First-principles data

Formula; Space group; Method; Result
ScHf2Sn; P4/mmm; r²SCAN; "mass per unit volume 9.97 g cm⁻³; cohesive energy of the solid 5.30 eV atom⁻¹; total DOS at the Fermi energy 1.209 per eV per atom"
thallium indium disulfide-III; P63/mmc; r²SCAN; "mass per unit volume 6.59 g cm⁻³; formation energy with respect to competing phases -22 meV/atom; cohesive energy of the solid 3.29 eV atom⁻¹"
CdBeSe2; Pna21; r²SCAN; "mass per unit volume 5.22 g cm⁻³; formation energy with respect to competing phases 26 meV/atom; cohesive energy of the solid 3.31 eV atom⁻¹"
Cu6TaNbTe8; P-4m2; r2SCAN+rVV10; "mass per unit volume 6.77 g cm⁻³; formation energy with respect to competing phases 0 meV/atom; cohesive energy of the solid 4.06 eV atom⁻¹"
CaAl2Ge2O8; P-3; r²SCAN; "mass per unit volume 3.43 g cm⁻³; formation energy with respect to competing phases 42 meV/atom; cohesive energy of the solid 5.72 eV atom⁻¹"
Ag3Ga(PO4)2; C2/m; r²SCAN; "mass per unit volume 5.86 g cm⁻³; formation energy with respect to competing phases 14 meV/atom; cohesive energy of the solid 4.61 eV atom⁻¹"
Ca2Pd6As3; P-62m; r²SCAN; "mass per unit volume 7.70 g cm⁻³; formation energy with respect to competing phases -4 meV/atom; cohesive energy of the solid 4.16 eV atom⁻¹; total DOS at the Fermi energy 0.24 per eV per atom"
AcMn2O6; P-31m; r²SCAN; "mass per unit volume 6.34 g cm⁻³; formation energy with respect to competing phases 31 meV/atom; cohesive energy of the solid 5.43 eV atom⁻¹; total DOS at the Fermi energy 0.44 per eV per atom"